We ran r2SCAN on an O atom (bonded to 1 In and 3 Zn; 2.81 Å from the defect) (the higher in coupling of 2 such) at an O vacancy holding one H (charge -1; as H on metal; the missing O was bonded to 1 In and 3 Zn; nearest metals Zn at 1.8 Å, Zn at 2.2 Å, In at 2.3 Å, Zn at 2.5 Å and Zn at 3.1 Å) in amorphous In-Zn oxide (In:Zn = 1:5) (remark: such values missed their lab check; a learned potential made the glass; it may ionize in a larger cell; metals trap two of the electrons, and in HSE06 such forms are almost never as stable as charge +1) and found that its C_Q (e²qQ/h) of ¹⁷O is -1.50 MHz and its electric-field-gradient (EFG) asymmetry η is 0.56.
When an O atom (bonded to 1 In, 1 Ga and 1 Zn; 2.75 Å from the defect) at an O vacancy holding one H (charge -1; as H on metal; the missing O was bonded to 1 In, 1 Ga and 1 Zn; nearest metals Ga at 1.8 Å, Zn at 2.1 Å, In at 2.3 Å, Zn at 2.9 Å and Zn at 3.2 Å) in low-density a-InGaZnO₄ (ρ = 5.24 g/cm³) is calculated with LAK on r²SCAN geometries (remark: such values missed their lab check; a learned potential made the glass; it may ionize in a larger cell; metals trap two of the electrons, and in HSE06 such forms are almost never as stable as charge +1), the C_Q (e²qQ/h) of ¹⁷O is 4.60 MHz.